DFT results

According to RPA@r2SCAN, Ca2PI (R3m) has an energy of formation of -1.59 eV/atom.
At the DFT-PBEsol level, Ba2Sr2O3 (Cmm2) shows an energy of formation of -2.18 eV/atom.
At the WC level, Hf2MoIn (P4/mmm) shows an energy of formation of -0.24 eV/atom.
At the DFT-r2SCAN level, Sn2GePb2 (R-3m) shows an energy of formation of 0.15 eV/atom.
At the DFT-PBEsol level, Hf2NS (P63/mmc) shows an energy of formation of -1.66 eV/atom.
At the MACE-MPA-0 (machine-learned potential) level, ordered Na0.8Li0.2I (R-3m) shows an energy of formation of -1.38 eV/atom.
According to PET-OMat-S (machine-learned potential), CaNiAuSi2 (I-4m2) has an energy of formation of -0.53 eV/atom.
At the rVV10 level, HfZrTiTe3S3 (P1) shows an energy of formation of -1.16 eV/atom.
According to DFT-HSE06, ZnHg4SSeTe3 (Cm) has an energy of formation of -0.35 eV/atom.
According to SOGGA, titanium orthosilicate (I4_1md) has an energy of formation of -2.87 eV/atom.
According to DFT-r2SCAN, CaTlInBr3Cl (Cm) has an energy of formation of -1.63 eV/atom.
At the MS-B86bl level, LiLuZn (P-62m) shows an energy of formation of -0.15 eV/atom.
According to DFT-r2SCAN, TiNbAl6 (P4/mmm) has an energy of formation of -0.46 eV/atom.
According to DFT-r2SCAN, LaHgPO (P4/nmm) has an energy of formation of -1.78 eV/atom.
At the DFT-PBEsol level, AlB3SbAs3 (Pm) shows an energy of formation of 0.10 eV/atom.
According to PET-OMAD-S (machine-learned potential), TiRuAuSn (I-4m2) has an energy of formation of -0.31 eV/atom.